The (1 0 0) surface plane of BaRuRhP2 (barium ruthenium rhodium phosphide) (space group I-4m2, No. 119) (4.0-Å-thick slab) was studied in hybrid DFT (HSE06) (remark: doubtful), where its average DOS within approximately ±0.2 eV of the Fermi level equals 0.465 states/eV per atom.
Within r²SCAN+SOC, Lu_{Ti} in Ti-Rh compound TiRh3 (space group Pm-3m, No. 221) (25% Lu substitution) is found to have an average DOS within approximately ±0.4 eV of the Fermi level of 0.883 states/eV per atom.
The (1 0 0) surface plane of Ba-Mg-Ag compound BaMgAg (space group P4/nmm, No. 129) (7.0-Å-thick slab) was studied in DFT (PBEsol) (remark: doubtful), where its average DOS within approximately ±0.2 eV of the Fermi level equals 0.867 states/eV per atom.
Mo_{W} in Al2WO6 (aluminum tungsten oxide) (space group P4_2/mnm, No. 136) (substituted fraction x = 1/4) was studied in BEEF-vdW (remark: doubtful: it includes the strain energy of another functional's geometry), where its energy of substitution equals 1.1 eV.
Within DFT (LDA), MgSn2O3 (magnesium tin oxide) (space group C2/m, No. 12) is found to have a theoretical band gap of 1.6 eV.
ordered LiCl0.75Br0.25 (space group Pm-3m, No. 221) was studied in hybrid DFT (HSE06), where its theoretical largest spacing between adjacent energy levels near the Fermi level equals 7.465 eV and its theoretical gap between the highest occupied and lowest unoccupied levels equals 7.465 eV.
Within sX-LDA, CsInBr2 (cesium indium bromide) (space group C2/c, No. 15) is found to have a theoretical E_g^dir of 2.528 eV.
Within MACE-MPA-0 (machine-learned potential), CsInVCl6 (cesium indium vanadium chloride) (space group P312, No. 149) (remark: not the ground state) is found to have a shear modulus (VRH average) of 6.09 GPa, a VRH Young's modulus of 15.95 GPa, an elastic constant C11 of 29.20 GPa, an elastic constant C12 of 12.06 GPa, an elastic constant C13 of 7.70 GPa and an elastic constant C33 of 17.44 GPa.
Within DFT (LDA), a 2D sheet of plumboselite (Pb3SeO5) (number of layers: 2) is found to have an EA of 2.8 eV.
Zn6S2Se3Te (space group P-4m2, No. 115) was studied in hybrid DFT (HSE06), where its theoretical largest spacing between adjacent energy levels near the Fermi level equals 2.125 eV and its theoretical gap between the highest occupied and lowest unoccupied levels equals 2.125 eV.
Within HSE06+D3, NaTaBr6 (space group C2/m) is found to have a V/N of 33 Å3/atom.
K2AuBr4 (potassium gold bromide) (space group P4/mmm, No. 123) was studied in DFT (PBEsol), where its average DOS within approximately ±0.4 eV of the Fermi level equals 0.285 states/eV per atom, its shear modulus (VRH average) equals 6.71 GPa, its VRH Young's modulus equals 17.13 GPa, its elastic constant C11 equals 25.81 GPa, its elastic constant C12 equals 10.21 GPa and its elastic constant C13 equals 6.15 GPa.
Within DFT (PBEsol), La3Y5O12 (lanthanum yttrium oxide) (space group Pm, No. 6) is found to have a m_e* of 0.69 m_e.
The (1 1 0) surface plane of Pt-Pd-Cu compound PtPdCu2 (space group Fm-3m, No. 225) (6.3-Å-thick slab) was studied in HISS+SOC (remark: doubtful: it includes the strain energy of another functional's geometry), where its surface energy equals 1.6 J/m^2.
Within hybrid DFT (HSE06), Pb2CdSeTe2 (space group C2/m, No. 12) is found to have a V/N of 31 Å3/atom.
Neutral C_{i} in ZrOsAs (zirconium osmium arsenide) (space group P31m, No. 157) (27-atom supercell) was studied in r²SCAN+SOC, where its average DOS within approximately ±0.4 eV of the Fermi level equals 0.357 states/eV per atom.